Crystal  System  Theory  Remark  Result
interstitial H in amorphous In-Ga oxide (In:Ga = 3:1)  Fermi level at the conduction band minimum, against ½H2  r2SCAN  a learned potential made the glass; the activation energy is too high, to judge by measurements  SD over samples of E$_f$,min + E$_m$,LR, q = +1 0.10 eV
hydrogen interstitial in a-In$_2$O$_3$  E$_F$ − E$_{CBM}$ = 0, Δμ = 0 with respect to ½H$_2$  HSE06 (relaxed in HSE06)  a learned potential made the glass; the activation energy is too high, to judge by measurements  SD over samples of E$_f$,min + E$_m$,LR, q = +1 0.07 eV
oxygen vacancy in amorphous In–Ga–Zn–O (In:Ga:Zn = 1:3:2)  E$_F$ − E$_{CBM}$ = 0, Δμ = 0 with respect to ½O$_2$  HSE06  a learned potential made the glass; not checked against measurements  SD over samples of E$_f$,min + E$_m$,LR, q = +2 0.18 eV
amorphous InGaZnO$_4$ with an O vacancy, quenched at a rate of 3 K/ps  E$_F$ − E$_{CBM}$ = 0, Δμ = 0 with respect to ½O$_2$  HISS  a learned potential made the glass; not checked against measurements  SD over samples of E$_f$,min + E$_m$,LR, q = +2 0.18 eV
oxygen vacancy in amorphous In–Zn–O (In:Zn = 1:5)  E$_F$ − E$_{CBM}$ = 0, Δμ = 0 with respect to ½O$_2$  HSE06  a learned potential made the glass; not checked against measurements  SD over samples of E$_f$,min + E$_m$,LR, q = +2 0.23 eV
H at an interstitial site in amorphous Ga-Zn oxide (Ga:Zn = 1:2 at. ratio)  E$_F$ − E$_{CBM}$ = 0, Δμ = 0 with respect to ½H$_2$  HSE06  a learned potential made the glass; the activation energy is too high, to judge by measurements  SD over samples of E$_f$,min + E$_m$,LR, q = +1 0.14 eV
oxygen vacancy in amorphous Ga–Zn–O (Ga:Zn = 1:1)  E$_F$ − E$_{CBM}$ = 0, Δμ = 0 with respect to ½O$_2$  HSE06 (relaxed in HSE06)  a learned potential made the glass; not checked against measurements  SD over samples of E$_f$,min + E$_m$,LR, q = +2 0.20 eV
interstitial H in amorphous In-Ga-Zn oxide (In:Ga:Zn = 2:1:3)  Fermi level at the conduction band minimum, against ½H2  r2SCAN  a learned potential made the glass; the activation energy is too high, to judge by measurements  SD over samples of E$_f$,min + E$_m$,LR, q = +1 0.10 eV